DFT results

- Y3BPI in P3m1: r2SCAN, with faces that a learned potential relaxed and DFT didn't nanoparticle formation energy ΔEf at a size of 5 nm, using slab models relaxed only with a machine-learned interatomic potential -0.897 eV/atom
- CaBe2P2 in P-3m1: r2SCAN, with faces that a learned potential relaxed and DFT didn't nanoparticle formation energy ΔEf at a size of 5 nm, using slab models relaxed only with a machine-learned interatomic potential -0.763 eV/atom
- HfGeTe in P4/nmm, face: (0 0 1): r2SCAN, with faces that a learned potential relaxed and DFT didn't nanoparticle formation energy ΔEf at a size of 5 nm, using slab models relaxed only with a machine-learned interatomic potential -0.573 eV/atom
- Tl2EuTe2 in P-3m1, face: (0 0 1): r2SCAN, with faces that a learned potential relaxed and DFT didn't nanoparticle formation energy ΔEf at a size of 5 nm, using slab models relaxed only with a machine-learned interatomic potential -0.890 eV/atom